formula & space group & case & method & remark & resistivity from phonons at 300 K (in the basal plane) [μΩ cm] & resistivity from phonons at 300 K (along c) [μΩ cm] & electron-phonon coupling constant λ & electrons' mean free path at 300 K [nm] & lab value \\
\hline
ZrSi$_{2}$ & P6$_{2}$22 & - & PBEsol & - & 23.64 & 33.39 & 0.534 & 5.510 & ZrSi2 (Cmcm): resistivity 35 μΩ cm; ZrSi2 (phase not stated): resistivity 35 μΩ cm (single crystal, high-purity bulk) \\
TiAuZn$_{4}$ & P6/mmm & - & r2SCAN & - & 29.93 & 15.85 & 0.442 & 5.388 & - \\
Ta$_{2}$ZrWC$_{2}$ & P3m1 & - & PBEsol & doubtful & 44.77 & 67.95 & 0.200 & 9.404 & - \\
LuNiCuZn & R3m & - & r2SCAN & - & 9.892 & 24.08 & 0.386 & 8.046 & - \\
NiAs-type ScTe & - & - & PBEsol & - & 54.88 & 34.56 & 0.363 & 4.140 & - \\
YSc$_{2}$S$_{3}$ & P-3m1 & - & r2SCAN & doubtful & 33.25 & 31.07 & 0.799 & 3.122 & - \\
Y$_{5}$Ga & P4/mmm & - & r2SCAN & - & 102.2 & 146.2 & 0.775 & 1.741 & - \\
ZrWN & P31m & in the unit cell of TiWN & r2SCAN & - & 28.45 & 17.75 & 0.336 & 7.297 & - \\